DFT results

Task: estimate the r2SCAN+rVV10 result for MgSn2S3 in Immm (on the lattice of MgPb2S3).
Answer: computed band gap 0.27 eV

Task: estimate the HSE06 hybrid DFT result for cubic Cu1 Li1 Se1 in #216.
Answer: computed band gap 1.72 eV